Q: What does DFT-r2SCAN give for CaPtSn$_2$ [P2$_1$/m, monoclinic]?
A: The imaginary part of the interband dielectric function at 0.5 eV is 37, the imaginary part of the interband dielectric function at 0.75 eV is 31, the imaginary part of the interband dielectric function at 1 eV is 23, the imaginary part of the interband dielectric function at 1.25 eV is 17, the imaginary part of the interband dielectric function at 1.5 eV is 15 and the imaginary part of the interband dielectric function at 2 eV is 13.

Q: What does DFT-r2SCAN give for AgCu$_3$Sc$_2$ [P4mm, tetragonal]?
A: The imaginary part of the interband dielectric function at 3 eV is 9.9 and the imaginary part of the interband dielectric function at 5 eV is 9.0.

Q: What does r2SCAN+rVV10 give for As$_2$Ca$_5$ [P$\bar{1}$, triclinic]?
A: The ⟨V$_{Bader}$⟩(Ca) is 20.3 Å³ and the ⟨V$_{Bader}$⟩(As) is 46.2 Å³.

Task: estimate the DFT-r2SCAN result for InAl8 [I4/mmm].
Answer: calculated band gap 0.0 eV

Q: What does r2SCAN+U give for GaNa$_2$NiO$_4$ [P2/m, monoclinic]?
A: The onset of opposite-spin states below the top of the valence band is 0.42 eV and the absolute difference between majority- and minority-spin CBM energies is 1.76 eV.

Q: What does DFT-r2SCAN give for PbBi2CdO6 [R3]?
A: The EFG tensor eigenvalue V$_{zz}$ for Pb is 13.6 ×10²¹ V/m², the EFG asymmetry parameter η at the Pb site is 0.00, the EFG tensor eigenvalue V$_{zz}$ for Cd is 8.34 ×10²¹ V/m² and the EFG asymmetry parameter η at the Cd site is 0.00.

Q: What does DFT-r2SCAN give for HoPd2Si2 [I4/mmm, no. 139]?
A: The unscreened free-carrier plasma energy ħω_p is 5.60 eV, the smallest principal Drude plasma energy ħω_p is 4.78 eV, the lowest plasmon frequency is 16.31 eV, the plasmonic quality factor −ε$_1$/ε$_2$ at 633 nm is 0.46, the solar absorptivity of the opaque material is 39 % and the luminous transmittance of a 10 nm thick film is 42 %.

Task: estimate the r2SCAN+rVV10 result for ordered SrI$_{0.5}$Cl$_{1.5}$ [Amm2, orthorhombic].
Answer: electron density-of-states effective mass 0.44 m₀, electron effective density of states (Nc) at room temperature 7.4e+18 cm^-3, energy separation between the two lowest conduction bands 0.29 eV, hole effective mass 3.4 m₀, hole DOS effective mass 3.4 m₀ and VB effective density of states at room temperature 1.6e+20 cm^-3

Task: estimate the DFT-r2SCAN result for O$_4$PtRu [Cmmm, orthorhombic].
Answer: intraband plasma frequency 0.34 eV, Fermi-surface rms average of v$_F$ 1.15 ×10⁵ m/s, ρ$_0$ × λ 527 ×10⁻¹⁶ Ω m², minimum plasma energy ħω_p 0.30 eV, max. plasma freq. 0.36 eV and ρ$_{0λ}$ along the best axis 464 ×10⁻¹⁶ Ω m²

Task: estimate the r2SCAN+U+rVV10 result for Tl3AgMn2Cl8 [P-3m1].
Answer: effective mass of electrons 1.30 m₀

Q: What does DFT-HSE06 give for Cl$_6$CuU [Cm, monoclinic]?
A: The calculated minimum direct band gap is 2.55 eV.

Task: estimate the DFT-r2SCAN result for Cu$_2$FeRh$_2$ [R$\bar{3}$m, rhombohedral].
Answer: magnetic moment 1.0 μB/atom